Simulation summary

At the BEEF-vdW on rev-vdW-DF2 geometries level, an ordered monolayer of the carboxylic acid C13H26O2 (R-COOH → RCOO* + H*, R = dodecyl, H* on a surface anion) on uncoated MgO(100) substrate (packing density 4.55 molecules/nm², 2 per supercell) (remark: this kind of calculation missed its lab check; such changes were mostly too negative) shows a work function change upon coating (vacuum level shift, no band bending) of 0.90 eV.
At the rev-vdW-DF2 level, an ordered monolayer of the thiol C11H24S (R-SH → RS* + ½ H2, R = undecyl) on uncoated NiAl(110) substrate (packing density 3.46 molecules/nm², 2 per supercell) (remark: this kind of calculation missed its lab check; such changes were mostly too negative) shows a coating-induced work function change of -1.06 eV.
At the r²SCAN+rVV10 on rev-vdW-DF2 geometries level, an ordered monolayer of the sulfonic acid C4H10O3S (R-SO3H → RSO3* + H*, R = butyl, H* on a surface anion) on adsorbate-free anatase TiO$_{2}$(101) (packing density 2.58 molecules/nm², 1 per supercell) (remark: this kind of calculation missed its lab check; such changes were mostly too negative) shows a work function change upon coating (vacuum level shift, no band bending) of -1.09 eV.
At the rev-vdW-DF2 level, an ordered monolayer of the aminosilane C14H16F17NSi (O-H* + R-SiMe2(NMe2) → O-SiMe2R* + HNMe2, R = 1H,1H,2H,2H-perfluorodecyl) on hydroxylated α-Al$_{2}$O$_{3}$(1$\bar{1}$02) with 4.1 terminal and 4.1 bridging OH per nm² (packing density 2.05 molecules/nm², 1 per supercell) (remark: this kind of calculation missed its lab check; such changes were mostly too negative) shows a work function change upon coating (vacuum level shift, no band bending) of 0.51 eV.
According to r²SCAN+rVV10 on rev-vdW-DF2 geometries, an ordered monolayer of the phosphonic acid C6H7O3P (R-PO(OH)2 → RPO3H* + H*, R = phenyl, H* on a surface anion) on bare monoclinic ZrO$_{2}$(001) substrate (packing density 3.73 molecules/nm², 1 per supercell) (remark: this kind of calculation missed its lab check; such changes were mostly too negative; the surface may rebuild to a lower form; includes a rearrangement of the surface) has a work function change upon coating (vacuum level shift, no band bending) of -1.46 eV.
At the rev-vdW-DF2 level, an ordered monolayer of the carboxylic acid C12H24O2 (R-COOH → RCOO* + H*, R = undecyl, H* on a surface anion) on bare ZnO(10$\bar{1}$0) in the wurtzite structure (packing density 4.47 molecules/nm², 3 per supercell) (remark: this kind of calculation missed its lab check; such changes were mostly too negative) shows a work function change upon coating (vacuum level shift, no band bending) of -0.60 eV.
At the r²SCAN+rVV10 on rev-vdW-DF2 geometries level, an ordered monolayer of the carboxylic acid C7H6O2 (R-COOH → RCOO* + ½ H2, R = phenyl) on adsorbate-free θ-phase TaN(0001) with Ta as the top layer (packing density 3.84 molecules/nm², 2 per supercell) (remark: this kind of calculation missed its lab check; such changes were mostly too negative; a carboxylate has bent over, and binds through its carbon too; a ring has leant over, and binds through its carbons) shows a coating-induced work function change of -1.89 eV.
At the BEEF-vdW on rev-vdW-DF2 geometries level, an ordered monolayer of the alcohol C8H18O (R-OH → RO* + H*, R = octyl, H* on a surface anion) on bare β-Ga2O3(010) (4.37 molecules per nm², 3 per cell) (remark: this kind of calculation missed its lab check; such changes were mostly too negative) shows a work function change upon coating (vacuum level shift, no band bending) of -1.68 eV.